Calculated properties

monoclinic VIn31Sn16Se16 (vanadium indium tin selenide) (P2) by r²SCAN+rVV10 -> G-modulus 17 GPa, Young's modulus 44 GPa
Sc4BiS2 (Cmcm), (130) surface by r²SCAN+rVV10 -> γ_surf 0.91 J/m2